With LDA on PBEsol geometries, we obtain for Pd randomly substituted for Al in Pd2Al3 [P-3m1] (6.0 defects per 100 lattice sites, i.e. 10% of the Al sublattice) a density of states at the Fermi level of 0.32 states/(eV atom).
Calculations on a freestanding 0.65-nm-thick (0001)-oriented thin film of Os [P6_3/mmc] (thickness of 3 atomic planes) with RPBE on rescaled r²SCAN geometries yield a density of states at the Fermi level of 0.847 states/(eV atom).
Calculations on a free-standing 0.46 nm diameter [110] nanowire of CoAl [Pm-3m] (6 atoms per repeat, as Al3Co3) with r²SCAN on rescaled PBEsol geometries (remark: partly reconstructed from the ideal cut) yield a density of states at the Fermi level of 0.293 states/(eV atom).
With r²SCAN on PBEsol geometries, we obtain for randomly located aluminum vacancy defects (V_Al) in RuAl [Pm-3m] (11.8 defects per 100 lattice sites, i.e. 24% of the Al sublattice) (remark: run without spin, though such a defect may be magnetic) a density of states at the Fermi level of 0.81 states/(eV atom).
With r2SCAN, we obtain for a free-standing 1.77 nm thick (10-10) film of WC [P-6m2] (14 atomic layers, unlike faces with the top one C-terminated) (remark: magnetic here, unlike the bulk, perhaps spuriously; functionals differ widely on its moments; another spin state competes) a density of states at the Fermi level of 0.258 states/(eV atom).
Calculations on a freestanding [001]-oriented nanowire, 1.07 nm in diameter, of NiSi [Pnma] (Ni21Si21 per period, 42 atoms in total) with RPBE on rescaled r²SCAN geometries (remark: partly reconstructed from the ideal cut) yield a density of states at the Fermi level of 0.516 states/(eV atom).
With LDA on PBEsol geometries, we obtain for anti-site disordering in Al8Mo3 [C2/m] (long-range order parameter S = 0.75, with 1 fully ordered and 0 fully disordered) (remark: a cell changed shape, which a film might not allow) a density of states at the Fermi level of 0.38 states/(eV atom) and a total energy per atom referenced to the perfect lattice of 0.141 eV atom⁻¹.
With LDA on PBEsol geometries, we obtain for a random distribution of interstitial oxygen in Al3Nb [I4/mmm] (D0₂₂ structure, 3.1 defects per 100 lattice sites) a density of states at the Fermi level of 0.12 states/(eV atom).